First-principles data

According to DFT-HSE06, the (110) surface of Rh2CrTe4 (C2/m) (11.3 Å film) (remark: doubtful) has a WF of 5.0 eV.